HfSSe-on-GaSe bilayer, AbbA CaB stacked, with the HfSSe layer ordered S-Hf-Se upward, stacking written from the bottom layer up, anion sites capitalized, lattice mismatch fully accommodated by strain by HSE06 on r2SCAN+rVV10 geometries (remark: not checked against measurements) => calculated band gap 1.47 eV
Ca-Ge codoped zincblende GaN with 4.17% and 4.17% of the cations replaced, respectively, zero external stress, random alloy modelled by one Ga44Ca2Ge2N48 SQS by r2SCAN+rVV10 (remark: the same calculation in HSE06 missed its lab check) => calculated band gap (counting any defect levels) 1.56 eV